{"formula": "m-HfO2", "case": "carbon-lanthanum pair (C_{O}–La_{Hf}), 4-coordinate O site, mean O–Hf bond length 2.20 Å, spin-only moments 1 μB (charge 0) and 0 μB (charge -1)", "xc": "DD-r2SCAN", "remark": "the host also self-traps holes; such values missed their lab check", "emission width at 0 K (hole capture at charge -1) [eV]": 0.53}
{"formula": "AlN (aluminum nitride)", "case": "silicon-vacancy pair (Si_{Al}–V_{N}), N↑ − N↓ equivalent to 0 μB at q = 0 and 1 μB at q = -1", "xc": "r²SCAN", "remark": "such values missed their lab check", "emission width at 0 K (hole capture at charge -1) [eV]": 0.53}
{"formula": "sapphire (Al2O3)", "case": "germanium dopant on an aluminum site, N↑ − N↓ equivalent to 1 μB at q = 0 and 0 μB at q = -1", "xc": "r²SCAN", "remark": "one charge is never the lowest (negative U); such values missed their lab check", "emission width at 0 K (hole capture at charge -1) [eV]": 0.72}
{"formula": "hexagonal La2O3", "case": "silicon dopant on a lanthanum site, net spin moment: 1 μB for charge 0, 0 μB for charge -1, metastable defect configuration for charge -1", "xc": "HSE", "remark": "one charge is never the lowest (negative U); depends on the cell's size; the host also self-traps holes; such values missed their lab check", "emission width at 0 K (hole capture at charge -1) [eV]": 0.42}
{"formula": "ordered Hf0.5Zr0.5O2", "sg": "Pc, monoclinic", "case": "iron dopant on a hafnium site, N↑ − N↓ equivalent to 5 μB at q = -1 and 4 μB at q = -2", "xc": "HSE", "remark": "such values missed their lab check", "emission width at 0 K (electron capture at charge -1) [eV]": 0.56}
{"formula": "4H-SiC", "sg": "P63mc, hexagonal", "case": "chlorine-fluorine pair (Cl_{C}–F_{i}), at the h site of C, total magnetic moment 0 μ_B for q = 0 and 1 μ_B for q = -1, metastable configuration for q = 0", "xc": "HSE", "remark": "a lower electronic state was found; such values missed their lab check", "emission width at 0 K (hole capture at charge -1) [eV]": 0.37}
{"formula": "HfSiO4", "sg": "I41/amd, tetragonal", "case": "manganese dopant on a hafnium site, N↑ − N↓ equivalent to 4 μB at q = -1 and 5 μB at q = -2", "xc": "HSE", "remark": "such values missed their lab check", "emission width at 0 K (electron capture at charge -1) [eV]": 0.62, "emission width at 0 K (hole capture at charge -2) [eV]": 0.52}
{"formula": "β-Ga2O3", "sg": "C2/m", "case": "Zr on Ga's site next to a vacancy of Ga, on the Ga site with 4 O neighbours at a mean 1.84 Å and the Ga site with 4 O neighbours at a mean 1.84 Å, net spin 2 μB at charge 0 and 1 μB at charge -1", "xc": "DD-r2SCAN", "remark": "it has rearranged away from the named sites; one charge is never the lowest (negative U); the host also self-traps holes; such values missed their lab check", "emission width at 0 K (hole capture at charge -1) [eV]": 0.58}